Simulation summary

DFT (PBEsol) gives AlScIn2N4 [P2/m] a bulk modulus of 203 GPa.

DFT (PBEsol) gives TiNi3Zn2 [P4/mmm] a bulk modulus of 170 GPa.

DFT (PBEsol) gives titanium molybdenum silicide (TiMoSi) [No. 69] a bulk modulus of 202 GPa.

PET-OMat-S (machine-learned potential) gives hafnium platinum nickel germanide (Hf2PtNiGe2) [No. 115] a bulk modulus of 144 GPa.

HSE06 hybrid DFT gives lanthanum copper antimonide (LaCuSb) [No. 187] a bulk modulus of 76 GPa.

DFT (PBEsol) predicts that In4PSb3 [No. 115] has a bulk modulus of 47 GPa.

HSE06 hybrid DFT predicts that barium magnesium cadmium antimonide (Ba2MgCd3Sb4) [No. 21] has a bulk modulus of 37 GPa.

HSE06 hybrid DFT predicts that scandium lead hafnium oxide (Sc2PbHfO6) [No. 146] has a bulk modulus of 154 GPa.